Computed values

single-silanol-terminated (101) surface of α-cristobalite SiO2 with a hydroxyl density of 4.9 nm⁻², etch step (*O)SiF3 + CH2F2(g) → *OCH2F + SiF4(g) (CH2F2 breaking the last Si-O back bond; once the site has reacted with 2 HF), 1.63 nm² cell
functional: r2SCAN+rVV10
highest occupied level of the slab relative to the vacuum level before reaction: -8.26 eV
E_LUMO − E_vac of the slab before reaction: -1.62 eV
change in outward dipole moment per cell from the initial surface to the transition state: -0.25 e Å